DFT results

CaAu2Bi [Fm-3m] was studied in r2SCAN, where its absorption of a small sphere in water (400 to 700 nm) equals 22 μm²/μm³ and its absorption of a small sphere in water (700 to 1350 nm) equals 4.4 μm²/μm³.